[TPSS] O14 Sn1 Ti3 Y4 (R-3m, #166): me* = 1.64 m0
[RPBE] RbCdCl3 (rubidium cadmium trichloride) (Pm-3m, #221): me* = 0.26 m0